[a search for surface states (r2SCAN)] pyrochlore Cd2Sb2O7 (remark: a learned potential puts a cut that couldn't be used 0.14 J/m² lower): calculated part of the energy gap Eg taken up by surface states = 1.32 eV
[a search for surface states (r2SCAN+rVV10)] LaGeS3 (P21/c), face: (1 0 -2), atoms: as cut: calculated part of the energy gap Eg taken up by surface states = 0.20 eV, calculated energy by which filled surface states extend into the bandgap = 0.00 eV, calculated energy depth to which empty surface states extend into the bandgap = 0.20 eV
[a search for surface states (r2SCAN)] Nd2Pt2O7 (Fd-3m) (remark: may differ on a face or cut of like energy; 4f levels left out): calculated part of the energy gap Eg taken up by surface states = 1.41 eV
[a search for surface states (r2SCAN+rVV10)] ordered AgAlTe1.5Se0.5 (C2), face: (1 1 -1) (remark: may differ on a face or cut of like energy): calculated part of the energy gap Eg taken up by surface states = 0.00 eV, calculated energy by which filled surface states extend into the bandgap = 0.00 eV, calculated energy depth to which empty surface states extend into the bandgap = 0.00 eV